Computed values

Within HSE06, the point defect Se_P (next to 3 Ga and 1 In) in trigonal ordered In0.5Ga0.5P0.375As0.625 [P3m1] (1 out of 9) is found to have a substitutional energy of 0.24 eV.
HfCo2B2 [I4/mmm] was studied in LDA, where its DOS within ~0.2 eV of EF equals 0.380 states/eV per atom.
Within r2SCAN+D4, a tetragonal ordered Ba0.5Ca0.5Au(110) slab [P4/mmm] (5.3 Å slab) is found to have a WF of 2.37 eV.
Within HSE06, Ge substituting for Al in PtZn2Al [P63/mmc] (1 in 8) is found to have a DOS within ~0.4 eV of EF of 0.172 states/eV per atom.
rhombohedral Ga3Al2N3P2 [R3m] was studied in LDA, where its DOS within ~0.2 eV of EF equals 0.077 states/eV per atom.
Within r²SCAN, the point defect Ir_Te (6-fold site) in rhombohedral Te4O9 [R-3] (1 out of 16) is found to have a net spin magnetisation per cell of 3 μB and a maximum local spin moment of 1.214 μB.
Within LDA, a trigonal strontium iridium cobalt oxide SrIrCoO6(11-20) slab [P312] (5.1 Å slab) is found to have an ionisation energy of 5.98 eV.
Nb2NiSi2 [C2/m] was studied in HSE06, where its average volume per atom equals 14.0 A^3/atom.
Within HSE12s, the (110) surface plane of orthorhombic TaNbNi intermetallic [Fmmm] (6.3 Å slab) (remark: doubtful: it includes the strain energy of another functional's geometry) is found to have an E_surf of 2.81 J/m^2.
The neutral point defect Va_W in tetragonal vanadium tungsten oxide VW4O12 [I4/mmm] (calculated in a cell of 34 atoms) was studied in PBEsol (remark: doubtful), where its net spin magnetisation per cell equals 0.000 μB and its maximum local spin moment equals 0.000 μB.
Within HSE06, the point defect C_B (10-fold site) in orthorhombic molybdenum boride Mo5B3 [Fmmm] (1 out of 12) is found to have a DOS within ~0.4 eV of EF of 0.422 states/eV per atom.
Within r²SCAN, Ir substituting for V in LuVO4 [C2/c] (1 in 4) is found to have an a-axis length of 7.349 Å, a b of 10.88 Å, a lattice parameter c of 4.909 Å, an average nearest-neighbor distance at the 4-coordinate dopant site of 1.911 Å and a relative change in mean atomic volume of 0.677 %.